Relaxed structures from a DFT study of a free-standing (011) film of 8 cation layers cut from polar orthorhombic (Pca21) Hf0.5Zr0.5O2; polar axis c, Hf and Zr in alternate planes, 1×2 cell, with 3 × (OH⁻ added on the positive face and H⁺ added on the negative face) per 75 Å² cell

They can include metastable forms, forms that only their symmetry keeps from distorting, and reference structures, such as a clean host or a free molecule. Many lattices were held, and may come from another functional. Learned potentials proposed many of the starting structures, and made any amorphous part.

A film (6 H, 16 Hf, 67 O and 16 Zr atoms), relaxed in r2SCAN+rVV10:
105
Lattice="5.2481 0 0 0.0364 14.2837 0 0 0 30.6" pbc="T T F"
H 0.748 6.271 7.021
O 0.261 6.978 7.443
O 4.755 12.6 8.463
H 2.733 13.021 8.521
H 2.939 4.095 8.712
O 4.121 1.622 9.122
O 4 8.946 9.059
O 1.404 1.803 9.19
O 2.047 13.254 9.164
Hf 0.129 7.487 9.321
Zr 4.995 10.775 9.319
Hf 0.135 0.007 9.368
O 3.517 4.378 9.426
O 1.242 9.233 9.39
O 0.882 5.221 9.62
Zr 0.135 3.285 9.756
O 3.258 10.94 10.37
O 3.826 6.967 10.676
Hf 2.789 1.583 10.778
Hf 2.764 8.91 10.827
O 0.608 11.515 10.949
O 4.008 14.057 10.875
Zr 2.397 5.447 11.039
O 1.319 7.301 11.085
O 1.2 0.166 11.183
Zr 2.431 12.573 11.228
O 4.419 2.699 11.425
O 1.647 3.318 11.369
O 4.571 9.083 11.97
O 3.964 5.102 12.497
O 1.957 9.698 12.562
Zr 5.013 7.058 12.714
O 3.866 12.304 12.728
Zr 5.034 14.209 12.834
O 3.157 0.954 12.949
O 1.284 5.43 12.862
Hf 0.167 10.718 12.896
Hf 0.143 3.621 13.022
O 1.33 12.652 13.045
O 0.607 1.589 13.588
O 3.162 7.285 13.571
O 0.548 8.013 14.289
O 3.888 3.313 14.382
O 3.984 10.51 14.437
Hf 2.812 5.258 14.503
Zr 2.435 8.906 14.585
Hf 2.784 12.361 14.585
Zr 2.429 1.754 14.703
O 1.367 3.675 14.726
O 1.266 10.824 14.735
O 4.527 13.554 14.821
O 4.731 5.649 15.068
O 1.927 14.038 15.389
O 2.086 6.472 15.901
O 3.89 8.704 16.153
O 3.862 1.574 16.275
Zr 5.023 3.502 16.34
Hf 0.192 7.09 16.297
Zr 5.087 10.55 16.315
Hf 0.124 0.036 16.507
O 1.331 9.025 16.478
O 1.202 1.898 16.581
O 3.245 11.66 16.559
O 3.11 4.18 16.674
O 0.62 12.282 17.1
O 0.476 5.034 17.455
O 3.945 6.909 17.845
Hf 2.797 8.804 17.97
O 3.955 14.059 18.042
Hf 2.751 1.712 18.135
Zr 2.387 5.318 18.1
Zr 2.392 12.45 18.212
O 1.322 7.274 18.262
O 4.584 9.873 18.347
O 1.314 0.087 18.367
O 4.545 2.718 18.462
O 1.909 10.419 18.888
O 1.927 3.327 19.091
Zr 5.054 6.99 19.589
O 3.856 12.196 19.8
O 3.798 5.269 19.862
O 3.308 8.137 19.94
Zr 5.038 14.131 19.885
O 3.221 0.987 20.132
Hf 0.128 10.577 20.136
O 1.176 12.476 20.123
Hf 0.075 3.488 20.157
O 1.083 5.462 20.236
O 0.556 1.494 20.746
O 0.649 8.521 20.669
Hf 2.606 5.059 21.518
Hf 2.726 12.118 21.505
O 3.83 3.399 21.609
Zr 2.48 8.755 21.598
O 3.9 10.321 21.605
Zr 2.417 1.773 21.789
O 1.434 10.6 21.882
O 1.342 3.568 22.002
O 4.442 13.389 21.963
O 2.739 6.87 22.378
O 1.889 13.831 22.396
H 0.926 13.678 22.47
H 4.212 14.093 22.62
O 3.559 1.275 23.401
H 4.23 1.943 23.579

A film (6 H, 16 Hf, 67 O and 16 Zr atoms), relaxed in r2SCAN+rVV10:
105
Lattice="5.2481 0 0 0.0364 14.2837 0 0 0 31.8" pbc="T T F"
H 5.218 0.059 7.003
H 4.963 5.101 7.524
H 4.358 7.364 7.464
O 5 4.136 7.703
O 0.182 13.893 7.831
O 4.905 6.805 8.02
O 4.085 1.8 9.487
O 1.351 1.999 9.452
Zr 0.02 3.588 9.511
Hf 0.176 0.29 9.651
O 3.975 8.897 9.767
O 1.299 8.958 9.839
Hf 0.071 7.334 9.897
O 0.952 5.408 10.069
O 3.524 11.609 10.131
O 0.835 12.5 10.167
Zr 5.229 10.582 10.274
O 3.546 4.033 10.622
Hf 2.773 1.987 11.015
O 3.953 14.221 11.176
O 1.395 0.385 11.445
O 3.882 6.886 11.375
Hf 2.722 8.805 11.394
Zr 2.466 12.644 11.407
Zr 2.32 5.316 11.667
O 1.248 7.302 11.789
O 1.353 3.392 11.87
O 1.615 10.566 11.947
O 4.394 9.898 12.034
O 4.127 2.137 12.564
Zr 5.014 0.133 12.973
O 3.958 12.377 13.096
O 3.798 5.042 13.315
O 1.239 12.768 13.301
Zr 5.003 7.036 13.359
O 1.205 5.386 13.538
O 3.199 8.098 13.546
Hf 0.169 10.861 13.495
Hf 0.102 3.472 13.561
O 0.93 1.551 13.966
O 0.615 8.762 14.133
O 3.554 0.25 14.39
Hf 2.795 12.573 14.845
O 3.888 10.54 14.955
O 3.949 3.237 15.194
Hf 2.748 5.18 15.165
Zr 2.411 8.914 15.215
O 1.401 10.951 15.2
Zr 2.392 1.641 15.399
O 1.302 3.624 15.385
O 4.5 6.377 15.392
O 1.616 13.933 15.842
O 1.866 6.888 15.902
O 4.245 12.674 16.245
O 3.889 8.697 16.844
Zr 5.016 10.672 16.761
O 3.831 1.349 16.999
Zr 5.032 3.372 17.051
Hf 0.135 7.146 17.078
O 1.187 9.074 17.084
O 1.226 1.771 17.209
O 3.245 4.604 17.204
Hf 0.149 14.065 17.233
O 0.601 5.13 17.736
O 0.923 12.082 17.727
O 3.574 10.783 18.197
O 3.908 6.99 18.735
Hf 2.738 8.874 18.676
Hf 2.729 1.545 18.795
O 3.951 13.767 18.783
Zr 2.39 5.328 18.889
O 1.351 7.263 18.945
O 4.477 2.709 19.02
O 1.326 14.213 18.996
Zr 2.394 12.205 19.103
O 1.856 3.289 19.499
O 1.504 10.234 19.631
O 3.924 5.026 20.43
O 3.945 9.002 20.421
Zr 4.962 7.031 20.597
Zr 5.07 13.945 20.561
O 3.252 0.865 20.723
O 3.9 12.007 20.689
Hf 0.1 3.456 20.776
O 1.18 5.413 20.888
O 1.307 12.44 20.921
O 0.641 1.405 21.178
Hf 0.173 10.423 21.226
O 0.919 8.413 21.61
O 3.545 6.919 22.073
O 3.836 3.141 22.218
Hf 2.73 4.885 22.242
Zr 2.323 1.553 22.33
Hf 2.815 12.228 22.435
O 1.339 3.401 22.512
Zr 2.727 8.838 22.604
O 4.606 13.488 22.632
O 1.541 10.67 22.717
O 4.022 10.478 22.775
H 0.16 13.596 23.176
O 2.061 14.02 23.163
O 2.619 5.423 24.16
O 2.519 8.175 24.385
H 2.584 7.212 24.555
H 2.124 4.904 24.797
